Zr3AlS (Cmcm), neutral Al-on-Zr antisite (15-fold site), 30-atom cell / DFT (r2SCAN) / density of states within about 0.4 eV of the Fermi level 0.595 states/eV per atom
CeGa6Ni (#123), neutral vacant Ce site (Va_Ce), 32-atom host supercell / DFT-PBEsol / density of states within about 0.4 eV of the Fermi level 0.963 states/eV per atom / largest spin moment on one atom 0.450 μB